{"formula": "Al₄NiGdGe₂", "sg": "R-3m, no. 166", "xc": "r2SCAN", "crystal density [g/cm3]": 5.24, "formation energy with respect to competing phases [meV atom⁻¹]": -46, "atomisation energy per atom [eV/atom]": 4.40, "D(EF) [per eV per atom]": 0.17}
{"formula": "PtV₃", "sg": "P4/mmm, no. 123", "xc": "PBE", "crystal density [g/cm3]": 10.36, "atomisation energy per atom [eV/atom]": 5.71, "D(EF) [per eV per atom]": 1.23}